Calculated properties

[DFT-HSE06] Pd2In3 (P-3m1), -1.2% uniaxial strain along [0001]: calculated VBM–CBM gap = 0.00 eV